Simulation summary

We ran WC on tetragonal Al$_{2}$PAs [No. 115] (+2% biaxial strain parallel to (001)) (remark: doubtful) and found that its electron effective mass is 0.28 m_e.
We ran WC on cubic TlCl (thallium chloride) [No. 225] and found that its electron effective mass is 0.32 m_e. In experiments on TlCl (phase not stated), the electron mass is 0.551 m_e (polaron mass, at 5 K or lower, cyclotron resonance).